Computed values

We ran GGA-PBE on the (0001) surface of CO2 (P3121) (4.6 Å film) and found that its surface energy is -1.10 J/m².
When the CoMnNiPd (110) surface (Pmm2) (8.5 Å thick) is calculated with revPBE (remark: doubtful: it includes the strain energy of another functional's geometry), the surface energy is 1.65 J/m².
We ran GGA-PBEsol on the (100) surface of CoNiB2 (C2/m) (7.2 Å film) and found that its surface energy is 2.48 J/m².
We ran GGA-PBE on the (001) surface of Ru2Pt (Immm) (4.1 Å film) and found that its surface energy is 2.95 J/m².
We ran MACE-MPA-0 (machine-learned potential) on the t-HfO$_2$ (100) surface (5.4 Å thick) and found that its surface energy is 1.63 J/m².
When the AsNbPTa (010) surface (Imm2) (10.2 Å thick) is calculated with GGA-PBE (remark: doubtful: it includes the strain energy of another functional's geometry), the surface energy is 2.48 J/m².
When the (0001) surface of hcp Ag (P63/mmc) (9.5 Å film) is calculated with r2SCAN meta-GGA, the surface energy is 0.93 J/m². Experimentally, Ag (Fm-3m) has a mean surface energy of 1.14 J/m² (crystal-vapor).
When the CdMg$_2$O$_4$Zn (110) surface (P4mm) (4.4 Å thick) is calculated with MACE-MPA-0 (machine-learned potential), the surface energy is 0.64 J/m².
When the (11-20) surface of Al3As2Sb (P3m1) (6.2 Å film) is calculated with vdW-DF2 (remark: doubtful: it includes the strain energy of another functional's geometry), the surface energy is 0.66 J/m².
When the As$_2$CoNi (010) surface (Pnnm) (12.5 Å thick) is calculated with DFT-LDA (remark: doubtful: it includes the strain energy of another functional's geometry), the surface energy is 1.20 J/m².
We ran DFT-LDA on the (010) surface of InI (Cmcm) (6.2 Å film) (remark: doubtful: it includes the strain energy of another functional's geometry) and found that its surface energy is 0.23 J/m².
We ran GGA-PBE on the (100) surface of MgZnF4 (P-421m) (9.5 Å film) and found that its surface energy is 0.51 J/m².
When the As$_2$Be$_2$Ca (11$\bar{2}$0) surface (P$\bar{3}$m1) (7.7 Å thick) is calculated with WC (remark: doubtful: it includes the strain energy of another functional's geometry), the surface energy is 0.86 J/m².
When the BiKS$_2$ (11$\bar{2}$0) surface (R$\bar{3}$m) (4.2 Å thick) is calculated with GGA-PBE, the surface energy is 0.20 J/m².
When the (11-20) surface of ZrNbN2 (P-6m2) (4.6 Å film) is calculated with MACE-MPA-0 (machine-learned potential), the surface energy is 2.20 J/m².
We ran SevenNet-l3i5 (machine-learned potential) on the (001) surface of CoCu2 (I4/mmm) (11.2 Å film) and found that its surface energy is 1.31 J/m².